Simulation summary

Q: What does DFT (r2SCAN) give for zinc blende AlN with La on 8.33% of the cation sites (stress-free, one quasi-random Al44La4N48 cell) (remark: not checked against measurements)?
A: The energy relative to the wurtzite phase is 53.9 meV per formula unit.